First-principles data

[DFT-HSE06] Li2UAt6 in P-31m: calculated VBM–CBM gap = 2.19 eV
[DFT-r2SCAN] Pd5ZnAl2 in Pbam: ⟨V_Bader⟩(Pd) = 17.8 Å^3, ⟨V_Bader⟩(Zn) = 10.8 Å^3, ⟨V_Bader⟩(Al) = 6.9 Å^3
[r²SCAN+rVV10] C14H13NOS in P21: energy above hull (E_hull) = 205 meV per atom, cohesive energy (E_coh) = 5.01 eV per atom, crystal density = 1.40 g/cm3
[DFT-r2SCAN] Ba2NiGa7 in P-4m2: crystal density = 6.34 g/cm3
[DFT-r2SCAN] YZrCu4 in P4/mmm (remark: metallic, and in good metals electrons carry most of the heat): K/G = 2.74, longitudinal elastic wave velocity (vl) = 4.71 km/s, transverse speed of sound = 2.33 km/s, average sound speed v_avg = 2.62 km/s, T_Debye = 308 K, glass limit of κ_lat = 0.81 W m-1 K-1
[DFT-r2SCAN] MgZrAu6 in C2/m: formation energy = -0.45 eV per atom
[r²SCAN+rVV10] K3BP2 in C2/c: average partial charge on potassium by Bader partitioning = 0.78 e, average partial charge on boron by Bader partitioning = -1.18 e, average partial charge on phosphorus by Bader partitioning = -0.59 e
[DFT-r2SCAN] Cs2KCuF6 in Fm-3m: cesium 5p occupation number per atom = 5.9, occupied Cs 5p band center relative to the valence band maximum = -4.87 eV, potassium 3p occupation number per atom = 6.0, occupied K 3p band center relative to the valence band maximum = -10.14 eV, copper 3d occupation number per atom = 8.7, occupied Cu 3d band center relative to the valence band maximum = -2.93 eV